Calculated properties

* substitutional Cu on the Al site at the Σ3 (112)[1-10] symmetric tilt grain boundary of CsCl-type IrAl, one solute atom per 0.88 nm²: RPBE (remark: not checked against measurements) segregation energy from a substitutional site in bulk IrAl (negative if bound) (most stable site) -0.10 eV